Ruddlesden-Popper-type Ba3Ti2O7, fully relaxed by LDA (remark: not checked against measurements) -> energy relative to 2 perovskite BaTiO3 + 1 rock-salt BaO -409.4 meV per formula unit